Calculated properties

When rhombohedral Bi$_{2}$TeS$_{2}$ (R3m, no. 160) is calculated with r2SCAN+rVV10, the lattice strain on going from bulk to free-standing monolayer is -0.3 %, the interlayer d-spacing of the bulk is 9.72 angstrom and the min. interlayer contact length is 3.77 angstrom.

When rhombohedral TlCaSeCl (R3m, no. 160) is calculated with r2SCAN+rVV10, the lattice strain on going from bulk to free-standing monolayer is -0.3 %, the interlayer d-spacing of the bulk is 7.84 angstrom and the min. interlayer contact length is 3.72 angstrom.

When tetragonal PdBi$_{2}$ (I4/mmm, no. 139) is calculated with r2SCAN+rVV10, the lattice strain on going from bulk to free-standing monolayer is -3.0 %, the interlayer d-spacing of the bulk is 6.52 angstrom and the min. interlayer contact length is 3.83 angstrom.

We ran r2SCAN+rVV10 on tetragonal OsO$_{2}$Br$_{2}$ (I4/mmm, no. 139) and found that its lattice strain on going from bulk to free-standing monolayer is 0.0 %, its interlayer d-spacing of the bulk is 7.53 angstrom and its min. interlayer contact length is 3.65 angstrom.

When tetragonal YSnOS$_{2}$ (P4/nmm, no. 129) is calculated with r2SCAN+rVV10, the lattice strain on going from bulk to free-standing monolayer is -0.4 %, the interlayer d-spacing of the bulk is 14.01 angstrom and the min. interlayer contact length is 3.41 angstrom.

When Co2AsTe2 (P63/mmc) is calculated with r2SCAN+rVV10, the lattice strain on going from bulk to free-standing monolayer is -1.7 %, the interlayer d-spacing of the bulk is 8.16 angstrom and the min. interlayer contact length is 3.70 angstrom.

We ran r2SCAN+rVV10 on Co2NbSe3 (P21/m) and found that its lattice strain on going from bulk to free-standing monolayer is 0.0 %, its interlayer d-spacing of the bulk is 6.20 angstrom and its min. interlayer contact length is 3.64 angstrom.

We ran r2SCAN+rVV10 on La3P2 (R-3m) and found that its lattice strain on going from bulk to free-standing monolayer is -0.7 %, its interlayer d-spacing of the bulk is 10.13 angstrom and its min. interlayer contact length is 4.17 angstrom.

We ran r2SCAN+rVV10 on CuAlP2S6 (R3) and found that its lattice strain on going from bulk to free-standing monolayer is 0.0 %, its interlayer d-spacing of the bulk is 6.45 angstrom and its min. interlayer contact length is 3.71 angstrom.

We ran r2SCAN+rVV10 on SbP2 (C2/m) and found that its lattice strain on going from bulk to free-standing monolayer is 0.3 %, its interlayer d-spacing of the bulk is 5.44 angstrom and its min. interlayer contact length is 3.59 angstrom.

We ran r2SCAN+rVV10 on V5S8 (P312) and found that its lattice strain on going from bulk to free-standing monolayer is 0.0 %, its interlayer d-spacing of the bulk is 23.68 angstrom and its min. interlayer contact length is 3.44 angstrom.

We ran r2SCAN+rVV10 on Ba2MgCu2 (R-3m) and found that its lattice strain on going from bulk to free-standing monolayer is 1.4 %, its interlayer d-spacing of the bulk is 9.54 angstrom and its min. interlayer contact length is 4.16 angstrom.

When rhombohedral In$_{2}$TaNb$_{2}$S$_{6}$ (R32, no. 155) is calculated with r2SCAN+rVV10, the lattice strain on going from bulk to free-standing monolayer is 0.0 %, the interlayer d-spacing of the bulk is 8.16 angstrom and the min. interlayer contact length is 3.45 angstrom.

We ran r2SCAN+rVV10 on tetragonal Ta$_{2}$Te (P4/nmm, no. 129) and found that its lattice strain on going from bulk to free-standing monolayer is 0.2 %, its interlayer d-spacing of the bulk is 10.88 angstrom and its min. interlayer contact length is 4.05 angstrom.

When rhombohedral Ba$_{8}$Pd$_{3}$Ag (R$\bar{3}$m, no. 166) is calculated with r2SCAN+rVV10, the lattice strain on going from bulk to free-standing monolayer is 0.5 %, the interlayer d-spacing of the bulk is 7.26 angstrom and the min. interlayer contact length is 4.59 angstrom.

We ran r2SCAN+rVV10 on Sr2IrZn (R3m) and found that its lattice strain on going from bulk to free-standing monolayer is 0.7 %, its interlayer d-spacing of the bulk is 7.90 angstrom and its min. interlayer contact length is 4.66 angstrom.

When trigonal Sb$_{3}$TeI$_{4}$Cl$_{3}$ (P3m1, no. 156) is calculated with r2SCAN+rVV10, the lattice strain on going from bulk to free-standing monolayer is 0.0 %, the interlayer d-spacing of the bulk is 6.68 angstrom and the min. interlayer contact length is 3.95 angstrom.

We ran r2SCAN+rVV10 on tetragonal copper aluminum diselenide (P$\bar{4}$m2, no. 115) and found that its lattice strain on going from bulk to free-standing monolayer is -0.4 %, its interlayer d-spacing of the bulk is 5.69 angstrom and its min. interlayer contact length is 3.81 angstrom.

We ran r2SCAN+rVV10 on monoclinic AlTa$_{2}$Te$_{4}$ (P2$_{1}$/c, no. 14) and found that its lattice strain on going from bulk to free-standing monolayer is 0.0 %, its interlayer d-spacing of the bulk is 7.07 angstrom and its min. interlayer contact length is 3.92 angstrom.

We ran r2SCAN+rVV10 on rhombohedral CoAl$_{2}$Se$_{4}$ (R$\bar{3}$m, no. 166) and found that its lattice strain on going from bulk to free-standing monolayer is 0.0 %, its interlayer d-spacing of the bulk is 12.81 angstrom and its min. interlayer contact length is 4.01 angstrom.

When rhombohedral hafnium ditelluride (R$\bar{3}$m, no. 166) is calculated with r2SCAN+rVV10, the lattice strain on going from bulk to free-standing monolayer is 0.2 %, the interlayer d-spacing of the bulk is 6.96 angstrom and the min. interlayer contact length is 4.16 angstrom.

When trigonal PdAu$_{2}$Te$_{6}$ (P$\bar{3}$1m, no. 162) is calculated with r2SCAN+rVV10, the lattice strain on going from bulk to free-standing monolayer is -4.6 %, the interlayer d-spacing of the bulk is 5.13 angstrom and the min. interlayer contact length is 3.21 angstrom.

When tetragonal Ti$_{2}$SiAsTe$_{2}$ (P$\bar{4}$m2, no. 115) is calculated with r2SCAN+rVV10, the lattice strain on going from bulk to free-standing monolayer is -0.2 %, the interlayer d-spacing of the bulk is 9.75 angstrom and the min. interlayer contact length is 4.09 angstrom.

We ran r2SCAN+rVV10 on trigonal tantalum diselenide (P$\bar{3}$m1, no. 164) and found that its lattice strain on going from bulk to free-standing monolayer is 0.2 %, its interlayer d-spacing of the bulk is 6.31 angstrom and its min. interlayer contact length is 3.64 angstrom.